Task: estimate the r2SCAN result for the C(O)–B(Si) center in quartz (silica) (P3₂21, trigonal) (charge +1, C1 symmetry).
Answer: mean B–O distance (defect B to 2 O neighbours) 1.337 angstrom, bond length r(C–O) in the defect centre 1.278 angstrom and net μ_spin 0 μ_B